When a bilayer of GaSe-type Ga2SeTe (Te-Ga-Ga-Se from the bottom) on SnSe2 in AbC BccB stacking (sites lettered from the bottom, anions in capitals, strained to a common lattice) is calculated with optB86b-vdW (remark: not checked against measurements; rough, as the gap is nearly or fully closed; sensitive to the choice of valence shells), the energy relative to AbC AbbA stacking is 7.92 meV per unit cell and the vertical distance between the nearest atomic planes of adjacent layers is 3.210 angstrom.